r2SCAN+rVV10 gives a film of vanadium(100) on barium zirconate (100) a minimum atom–atom distance between film and substrate of 2.00 Å and a potential step due to the interface dipole of 1.00 eV.